| Formula | Symmetry | System | Functional | Remark | Result |
|---|---|---|---|---|---|
| ordered Na0.75Li0.25H2N | C2 | - | PBEsol | - | hole effective mass (harmonic mean over directions) 3.547 m_e; largest normal-mode wavenumber at the simulation cell's Brillouin-zone center 3384 cm^-1 |
| ordered Sc0.6Al0.1Ga0.3N | Amm2 | - | r2SCAN | - | hole effective mass (harmonic mean over directions) 0.341 m_e; mixing energy relative to Sc3Ga2N5 and Sc3Al2N5 in the I4/mmm structure 0.503 meV per atom |
| O5S3W4 | Cm | nanosheet, 1 layer thick | PBE+D3(BJ) | - | hole effective mass (harmonic mean over directions) 1.179 m_e |
| BaSc2B2O7 | R32 | - | PBE | doubtful | hole effective mass (harmonic mean over directions) 2.698 m_e |
| ordered Zn0.8Cd0.2S0.6Se0.4 | Cm | - | PBE | - | hole effective mass (harmonic mean over directions) 0.290 m_e; mixing energy relative to Cd5S3Se2 and Zn5S3Se2 in the Cm structure 7.527 meV per atom |
| lithium strontium nitride Li4SrN2 | I41/amd | - | vdW-DF-cx | - | hole effective mass (harmonic mean over directions) 4.517 m_e |
| Ga6P5N | P31m | - | WC | - | hole effective mass (harmonic mean over directions) 0.228 m_e |
| ordered Cd0.5Mg0.25Zn0.25S0.5Se0.5 | Fmm2 | - | PBE | - | hole effective mass (harmonic mean over directions) 0.330 m_e; Voigt–Reuss–Hill shear modulus 18.94 GPa; modulus of elasticity (Hill average) 50.72 GPa; largest normal-mode wavenumber at the simulation cell's Brillouin-zone center 305.3 cm^-1; mixing energy relative to CdZnSSe and CdMgSSe in the Pmm2 structure 0.845 meV per atom; ν (Hill average) 0.339 |
| GeSi4Sn | P-1 | - | PBEsol | - | hole effective mass (harmonic mean over directions) 0.161 m_e; largest normal-mode wavenumber at the simulation cell's Brillouin-zone center 494.8 cm^-1; mixing energy relative to GeSi2 and SnSi2 in the C2/m structure 3.255 meV per atom |
| ordered Sr1.5Ca0.5ZnN2 | Amm2 | - | r2SCAN | doubtful | hole effective mass (harmonic mean over directions) 0.823 m_e |
| cadmium mercury sulfide CdHg2S3 | Cmc21 | - | r2SCAN | - | hole effective mass (harmonic mean over directions) 0.161 m_e; mixing energy relative to CdS and HgS in the P63mc structure 2.940 meV per atom |
| HfO9SnSr3Ti | Amm2 | - | PBEsol | - | hole effective mass (harmonic mean over directions) 1.253 m_e |